Within r2SCAN meta-GGA, RuSi (space group Pm-3m) (under (001)[100] shear, all other stress components relaxed) (remark: past the first instability in r2SCAN) is found to have a strain perpendicular to the slip plane at a shear strain of 14% of 0.6 %, a strain perpendicular to the slip plane at a shear strain of 17.5% of 1.0 %, a strain perpendicular to the slip plane at a shear strain of 21% of 1.6 %, a strain perpendicular to the slip plane at a shear strain of 24.5% of 2.3 %, a strain perpendicular to the slip plane at a shear strain of 28% of 3.6 % and a strain perpendicular to the slip plane at a shear strain of 31.5% of 5.7 %.
An ordered alloy with nitrogen at a site fraction x = 1/16 on the silicon sublattice of Si (space group Fd-3m) (cell formula Si15N, SG R3m, charge 0, shear plane (111), shear direction [11-2], other σ_ij = 0) was studied in r2SCAN meta-GGA (remark: the structure may change to another form before the highest stress; the cell distorts with no load, and only one orientation of that was followed), where its strain perpendicular to the slip plane at a shear strain of 37.6% equals -2.7 %.
Within r2SCAN meta-GGA, MoSi2 (space group P6222) (C40 structure, in shear on (0001) along [01-10], other stresses relaxed) (remark: treated as a metal, though r2SCAN gives it a small gap) is found to have a strain perpendicular to the slip plane at a shear strain of 21% of 2.6 %, a strain perpendicular to the slip plane at a shear strain of 22.3% of 3.1 %, a strain perpendicular to the slip plane at a shear strain of 24.5% of 3.9 % and a strain perpendicular to the slip plane at a shear strain of 28% of 4.5 %.
SiO2 (space group P41212) (α-cristobalite structure, in shear on (011) along [100], other stresses relaxed) was studied in r2SCAN meta-GGA, where its strain perpendicular to the slip plane at a shear strain of 21% equals -2.1 %, its strain perpendicular to the slip plane at a shear strain of 24.5% equals -2.9 %, its strain perpendicular to the slip plane at a shear strain of 28% equals -3.8 %, its strain perpendicular to the slip plane at a shear strain of 31.5% equals -4.8 %, its strain perpendicular to the slip plane at a shear strain of 35% equals -5.7 % and its strain perpendicular to the slip plane at a shear strain of 38.5% equals -6.7 %.
HfB2 (space group P6/mmm) (AlB2-type phase, under pure shear stress on (0001) along [1-100]) was studied in r2SCAN meta-GGA, where its strain perpendicular to the slip plane at a shear strain of 1.4% equals 0.0 %, its strain perpendicular to the slip plane at a shear strain of 3.5% equals 0.2 %, its strain perpendicular to the slip plane at a shear strain of 7% equals 0.7 %, its strain perpendicular to the slip plane at a shear strain of 10.5% equals 1.5 %, its strain perpendicular to the slip plane at a shear strain of 14% equals 2.6 % and its strain perpendicular to the slip plane at a shear strain of 17.5% equals 4.0 %.
InAs (space group F-43m) (under (111)[1-10] shear, all other stress components relaxed) was studied in r2SCAN meta-GGA, where its strain perpendicular to the slip plane at a shear strain of 1.4% equals 0.0 %, its strain perpendicular to the slip plane at a shear strain of 3.5% equals 0.0 %, its strain perpendicular to the slip plane at a shear strain of 7% equals 0.0 %, its strain perpendicular to the slip plane at a shear strain of 10.5% equals 0.1 %, its strain perpendicular to the slip plane at a shear strain of 14% equals 0.1 % and its strain perpendicular to the slip plane at a shear strain of 17.5% equals 0.0 %.
SnS2 (space group P-3m1) (1T, (0001)[1-100] shear, other stresses relaxed) was studied in r²SCAN+rVV10 (remark: the indices depend on the axes' setting, which may be turned 180° about c from the usual one), where its strain perpendicular to the slip plane at a shear strain of 1.4% equals 0.0 %, its strain perpendicular to the slip plane at a shear strain of 3.5% equals 0.2 %, its strain perpendicular to the slip plane at a shear strain of 5.2% equals 0.5 %, its strain perpendicular to the slip plane at a shear strain of 6.1% equals 0.7 %, its strain perpendicular to the slip plane at a shear strain of 7% equals 0.8 % and its strain perpendicular to the slip plane at a shear strain of 8% equals 1.0 %.
Within r2SCAN meta-GGA, Al3Sc (space group Pm-3m) (L12 structure, in shear on (001) along [100], other stresses relaxed) is found to have a strain perpendicular to the slip plane at a shear strain of 21% of 4.6 %.
Within DFT (PBEsol), Ni (space group Fm-3m) (under (111)[-1-12] shear, all other stress components relaxed) is found to have a strain perpendicular to the slip plane at a shear strain of 1.4% of 0.0 %, a strain perpendicular to the slip plane at a shear strain of 3.5% of 0.1 %, a strain perpendicular to the slip plane at a shear strain of 7% of 0.4 %, a strain perpendicular to the slip plane at a shear strain of 10.5% of 1.0 % and a strain perpendicular to the slip plane at a shear strain of 14% of 1.7 %.